Calculated properties

When the (01-18) Ga2V5C3 surface (space group R-3m, no. 166) is calculated with r2SCAN meta-GGA, the work function φ is 3.79 eV.
When Co2Fe19Ta19Zr2Sr8Sb21S8 (space group Imm2, no. 44) is calculated with r2SCAN meta-GGA, the density ρ is 9.04 g/cm^3, the ΔE vs. competing phases is 36 meV/atom and the cohesive energy Ec is 5.11 eV atom⁻¹.
When AlLaNa2S4 (space group I-42m, no. 121) is calculated with r2SCAN meta-GGA, the density ρ is 3.04 g/cm^3, the ΔE vs. competing phases is 113 meV/atom and the cohesive energy Ec is 4.35 eV atom⁻¹.
We ran AMSET (on r²SCAN's bands) on NaKSb2O6 (space group R-3, no. 148) (wavelength: 248, thickness: 2000, diameter: 50, bias: 3, gap: HSE06, bands: semilocal) and found that its μe in the photodiode is 44.6 cm2/V·s and its hole mobility in the photodiode is 1.7 cm2/V·s.